Crystal, Space group, System, Theory, Remark, Result
W5Ge4Si6, I4mm, "Bi incorporated on the Ge sublattice (Bi_Ge) (site 3 of 4), 12.5% Bi", r²SCAN, -, electronic DOS in a window of about ±0.4 eV centered on the Fermi energy 0.181 states/eV per atom
Cu2AlTeSe2, Cm, "P incorporated on the Te sublattice (P_Te), 1 in 6", r2SCAN+rVV10, -, electronic DOS in a window of about ±0.4 eV centered on the Fermi energy 0.566 states/eV per atom
MoWCo4Ni2, Cmmm, -, r²SCAN, -, electronic DOS in a window of about ±0.4 eV centered on the Fermi energy 1.089 states/eV per atom; isotropic shear modulus μ (Hill approximation) 129.9 GPa; aggregate Young's modulus Y (VRH) 338.3 GPa; energy relative to the composition-weighted average of WCo2Ni and MoCo2Ni in their I4/mmm forms -0.042 meV/atom; Poisson's ratio from the Hill-averaged bulk and shear moduli 0.302; polycrystalline P-wave velocity 6.299 km s⁻¹
Ti3SiO, Cmcm, "Br substituting for O, 1 in 6", r2SCAN+D3(BJ), -, electronic DOS in a window of about ±0.4 eV centered on the Fermi energy 0.490 states/eV per atom
Mn2Ge, P63/mmc, "As substituting for Ge, 25% As", r²SCAN, -, electronic DOS in a window of about ±0.4 eV centered on the Fermi energy 0.529 states/eV per atom; spin polarization near the Fermi level -16.78 %; total spin moment ms of the cell 26.15 μ_B; maximum site-projected spin moment 3.560 μ_B
Ni2InBi, P-6m2, -, r²SCAN, -, electronic DOS in a window of about ±0.4 eV centered on the Fermi energy 0.602 states/eV per atom
Zr4Ta2C5, C2/m, -, HSE06, -, electronic DOS in a window of about ±0.4 eV centered on the Fermi energy 0.236 states/eV per atom
4H-NbSe2, -, "Na incorporated on the Nb sublattice (Na_Nb) (site 1 of 3), 1 in 16", r2SCAN+SOC, "doubtful: the cells may differ in a second way, such as a distortion that only some of them made, so their differences needn't come from the stated change", electronic DOS in a window of about ±0.4 eV centered on the Fermi energy 0.614 states/eV per atom
TiNbMo14, Cmmm, "neutral Nb-on-Mo antisite (Nb_Mo) (site 1 of 6), 32-atom cell", vdW-DF3-opt2, -, electronic DOS in a window of about ±0.4 eV centered on the Fermi energy 0.574 states/eV per atom
full-Heusler LiRhGa2, -, "Pd incorporated on the Rh sublattice (Pd_Rh), 1 in 8", r2SCAN+rVV10, -, electronic DOS in a window of about ±0.4 eV centered on the Fermi energy 0.345 states/eV per atom
V5Pt4Pd, P4/mmm, "Au incorporated on the Pt sublattice (Au_Pt) (site 2 of 2), 25% Au", HSE03, -, electronic DOS in a window of about ±0.4 eV centered on the Fermi energy 0.576 states/eV per atom
Ti6TaCo5, Immm, "neutral Ti monovacancy (V_Ti) (next to 7 Co, 1 Ta and 6 Ti), 24-atom cell", SOGGA, -, electronic DOS in a window of about ±0.4 eV centered on the Fermi energy 1.041 states/eV per atom; spin polarization near the Fermi level 2.97 %; maximum site-projected spin moment 0.370 μ_B
La3Pt2Cu2Ge4, Immm, "neutral La monovacancy (V_La) (14-fold site), 33-atom cell", PBEsol, -, electronic DOS in a window of about ±0.4 eV centered on the Fermi energy 0.646 states/eV per atom
Ca2Mg5Y, I4/mmm, "neutral Ca interstitial, 32-atom cell", r²SCAN, -, electronic DOS in a window of about ±0.4 eV centered on the Fermi energy 0.641 states/eV per atom
Zr5Si4, P63/mcm, "neutral Si monovacancy (V_Si) (8-fold site), 36-atom cell", PBEsol, -, electronic DOS in a window of about ±0.4 eV centered on the Fermi energy 0.552 states/eV per atom
V10Ge7, P-31m, -, HSE06, -, electronic DOS in a window of about ±0.4 eV centered on the Fermi energy 0.504 states/eV per atom
NbS2, -, "P incorporated on the S sublattice (P_S) in a sheet, 1 in 24", r2SCAN+SOC, -, electronic DOS in a window of about ±0.4 eV centered on the Fermi energy 0.344 states/eV per atom
PdSn2, Fm-3m, "neutral Sn-on-Pd antisite (Sn_Pd), 24-atom cell", r²SCAN, doubtful, electronic DOS in a window of about ±0.4 eV centered on the Fermi energy 0.454 states/eV per atom
Hf6Zn7, R-3m, -, vdW-DF3-opt2, -, electronic DOS in a window of about ±0.4 eV centered on the Fermi energy 0.850 states/eV per atom
SrPt2ZnIn, I-4m2, -, r2SCAN+SOC, -, electronic DOS in a window of about ±0.4 eV centered on the Fermi energy 0.417 states/eV per atom
Hf3Ta4NbC8, P2/m, "Bi substituting for Ta (site 1 of 3), 1 in 8", r2SCAN+SOC, -, electronic DOS in a window of about ±0.4 eV centered on the Fermi energy 0.235 states/eV per atom
Sc3Cu3SiGe2, P31m, "Au incorporated on the Cu sublattice (Au_Cu), 1 in 9", PBEsol, -, electronic DOS in a window of about ±0.4 eV centered on the Fermi energy 0.251 states/eV per atom
TaRu6Al5, C2/m, "Au incorporated on the Ru sublattice (Au_Ru) (next to 7 Al, 6 Ru and 1 Ta), 1 in 18", optB86b-vdW, -, electronic DOS in a window of about ±0.4 eV centered on the Fermi energy 0.556 states/eV per atom
Ta3W2N5, Amm2, "neutral Ta vacancy (site 3 of 3), 50-atom cell", r2SCAN+SOC, -, electronic DOS in a window of about ±0.4 eV centered on the Fermi energy 0.265 states/eV per atom
BaSrPdAg, F-43m, "neutral Ag monovacancy (V_Ag), 32-atom cell", PBEsol, -, electronic DOS in a window of about ±0.4 eV centered on the Fermi energy 0.545 states/eV per atom
TiMo8, I4/mmm, -, HSE06, -, electronic DOS in a window of about ±0.4 eV centered on the Fermi energy 0.412 states/eV per atom
Ag4GeSb3Te8, R-3m, "Se substituting for Te (next to 3 Ag and 3 Sb), 12.5% Se", PBEsol, -, electronic DOS in a window of about ±0.4 eV centered on the Fermi energy 0.302 states/eV per atom
La2RhBi4, P-4m2, "Si incorporated on the Bi sublattice (Si_Bi) (site 2 of 3), 1 in 16", rev-vdW-DF2, -, electronic DOS in a window of about ±0.4 eV centered on the Fermi energy 0.728 states/eV per atom
Hf9In2Al, P4/mmm, -, HSE06, -, electronic DOS in a window of about ±0.4 eV centered on the Fermi energy 0.658 states/eV per atom
LaPd6Cu6, C2/m, "neutral Pd monovacancy (V_Pd) (site 2 of 3), 26-atom cell", HSE12s, -, electronic DOS in a window of about ±0.4 eV centered on the Fermi energy 0.230 states/eV per atom
rock-salt InAs, Fm-3m, -, TASK, -, electronic DOS in a window of about ±0.4 eV centered on the Fermi energy 0.487 states/eV per atom
YPdAu4, R3m, "In incorporated on the Au sublattice (In_Au) (6-fold site), 1 in 16", r²SCAN, -, electronic DOS in a window of about ±0.4 eV centered on the Fermi energy 0.411 states/eV per atom